Computed values

Ge$_{2}$ScZr (Amm2) | r2SCAN | 4p-projected electron count per Ge site in the occupied bands: 3.0 | DOS-weighted average of E − E$_{F}$ over occupied Ge 4p states: -3.27 eV
Nb$_{2}$Te$_{4}$V (C2/m) | r2SCAN | 5p-projected electron count per Te site in the occupied bands: 4.3 | DOS-weighted average of E − E$_{F}$ over occupied Te 5p states: -3.49 eV
C$_{16}$H$_{16}$N$_{2}$O (P$\bar{1}$) | r2SCAN+rVV10 | 2p-projected electron count per C site in the occupied bands: 2.8 | VBM-referenced center of mass of the occupied C 2p partial DOS: -5.63 eV | 1s-projected electron count per H site in the occupied bands: 0.7 | VBM-referenced center of mass of the occupied H 1s partial DOS: -6.27 eV | 2p-projected electron count per O site in the occupied bands: 4.6 | VBM-referenced center of mass of the occupied O 2p partial DOS: -3.27 eV
C$_{2}$NaO$_{6}$Yb (Pmc2$_{1}$) | r2SCAN | 5d-projected electron count per Yb site in the occupied bands: 1.1 | VBM-referenced center of mass of the occupied Yb 5d partial DOS: -4.27 eV | 4f-projected electron count per Yb site in the occupied bands: 13.1 | VBM-referenced center of mass of the occupied Yb 4f partial DOS: -1.52 eV | 2p-projected electron count per C site in the occupied bands: 1.4 | VBM-referenced center of mass of the occupied C 2p partial DOS: -6.12 eV
K2Ru(SO4)2·6H2O (P21/c) | r2SCAN | 3p-projected electron count per S site in the occupied bands: 1.2 | VBM-referenced center of mass of the occupied S 3p partial DOS: -8.72 eV | 2p-projected electron count per O site in the occupied bands: 4.9 | VBM-referenced center of mass of the occupied O 2p partial DOS: -6.14 eV
Ca$_{8}$PtZn$_{2}$ (C2/m) | r2SCAN | 5d-projected electron count per Pt site in the occupied bands: 9.5 | DOS-weighted average of E − E$_{F}$ over occupied Pt 5d states: -2.99 eV | 3d-projected electron count per Zn site in the occupied bands: 10 | DOS-weighted average of E − E$_{F}$ over occupied Zn 3d states: -7.04 eV
AsAu$_{3}$Cs$_{4}$ (Pmm2) | r2SCAN | 4p-projected electron count per As site in the occupied bands: 4.4 | DOS-weighted average of E − E$_{F}$ over occupied As 4p states: -1.63 eV
Bi$_{2}$Pb$_{5}$S$_{8}$ (P$\bar{3}$m1) | r2SCAN+rVV10 | 3p-projected electron count per S site in the occupied bands: 4.7 | VBM-referenced center of mass of the occupied S 3p partial DOS: -2.68 eV
Au$_{5}$CrPd$_{6}$ (Immm) | r2SCAN | 3d-projected electron count per Cr site in the occupied bands: 4.8 | DOS-weighted average of E − E$_{F}$ over occupied Cr 3d states: -1.60 eV | 4d-projected electron count per Pd site in the occupied bands: 9.4 | DOS-weighted average of E − E$_{F}$ over occupied Pd 4d states: -2.22 eV | 5d-projected electron count per Au site in the occupied bands: 9.7 | DOS-weighted average of E − E$_{F}$ over occupied Au 5d states: -4.11 eV
AgLa$_{3}$Zn$_{2}$ (P4/mmm) | r2SCAN | 5d-projected electron count per La site in the occupied bands: 2.5 | DOS-weighted average of E − E$_{F}$ over occupied La 5d states: -1.53 eV | 4f-projected electron count per La site in the occupied bands: 0.1 | DOS-weighted average of E − E$_{F}$ over occupied La 4f states: -1.08 eV | 4d-projected electron count per Ag site in the occupied bands: 9.7 | DOS-weighted average of E − E$_{F}$ over occupied Ag 4d states: -5.02 eV
Sc4RhPd2Ag (R-3m) | r2SCAN | 3d-projected electron count per Sc site in the occupied bands: 1.8 | DOS-weighted average of E − E$_{F}$ over occupied Sc 3d states: -2.30 eV | 4d-projected electron count per Rh site in the occupied bands: 8.4 | DOS-weighted average of E − E$_{F}$ over occupied Rh 4d states: -2.78 eV | 4d-projected electron count per Pd site in the occupied bands: 9.3 | DOS-weighted average of E − E$_{F}$ over occupied Pd 4d states: -3.67 eV
Ge$_{7}$Si$_{9}$ (P1) | r2SCAN | 4s-projected electron count per Ge site in the occupied bands: 1.3 | VBM-referenced center of mass of the occupied Ge 4s partial DOS: -9.33 eV | 4p-projected electron count per Ge site in the occupied bands: 2.8 | VBM-referenced center of mass of the occupied Ge 4p partial DOS: -3.66 eV | 3p-projected electron count per Si site in the occupied bands: 2.7 | VBM-referenced center of mass of the occupied Si 3p partial DOS: -3.86 eV